Simulation summary

A (001) thin film of strontium nitride fluoride (thickness t ≈ 13 Å) was studied in HISS+SOC, where its ionization energy equals 3.06 eV.
Within BEEF-vdW, a (11-20) slab of Ta4C2N (space group No. 166) (6.2 Å thick) is found to have a calculated band gap of 0.00 eV.
Within PBEsol, MgSc2In (space group No. 63) is found to have a density of states within about 0.4 eV of the Fermi level of 0.801 states/eV per atom.
A neutral W vacancy in WPd6In (space group P4/mmm) (32-atom cell, from the pure elements) was studied in PBEsol, where its formation energy equals 0.11 eV.
Within HSE06, a (11-20) slab of GdAl2Si2 (space group No. 164) (4.2 Å thick) is found to have a work function of 3.87 eV.
Within LDA, a (100) slab of YBiV2O8 (space group No. 119) (3.6 Å thick) (remark: doubtful: it includes the strain energy of another functional's geometry) is found to have a surface energy of 0.65 J/m2.
Within PBEsol, W substituting for Ti (site 2 of 2) in Ti3In2Se6 (space group C2/m) (1 in 9) is found to have a lattice constant a of 6.108 Å, a lattice constant b of 10.64 Å, a lattice constant c of 7.957 Å, a mean distance from the doped site to its 6 nearest neighbours of 2.591 Å and a change in volume per atom of -0.356 %.
A (110) slab of WIr (space group No. 123) (5.8 Å thick) was studied in LDA, where its work function equals 5.10 eV.